DFT results

At the DD-PBE0 on HSE06 geometries level, a W-for-Hf substitution neighboring a Sr-for-Hf substitution in baddeleyite-type hafnium(IV) oxide (charge -2, spin 1, about C1 symmetry, nucleus: Hf with 7 O at 2.04 to 2.24 Å, 3.39 Å from the atom with the most spin) shows an atomic spin population (Voronoi partitioning) of 0.006 electrons.
According to DD-PBE0 on HSE06 geometries, a Si interstitial in 4H-carborundum (4H polytype, charge +1, spin 1/2, about C1 symmetry, nucleus: Si with 4 C at 1.87 to 1.89 Å, 2.93 Å from the atom with the most spin) (remark: this charge is never the stable one; probably depends on the cell's size; sensitive to the k-mesh) has an atomic spin population (Voronoi partitioning) of 0.028 electrons.
According to DD-PBE0 on HSE06 geometries, a Te-for-O substitution in monoclinic zirconium(IV) oxide [P2₁/c] (charge +1, spin 1/2, on the O site with 3 Zr at a mean 2.09 Å, about C1 symmetry, nucleus: Zr with 6 O at 2.04 to 2.31 Å and 1 Te at 2.71 Å, 2.71 Å from the atom with the most spin) (remark: this charge is never the stable one) has an atomic spin population (Voronoi partitioning) of 0.125 electrons.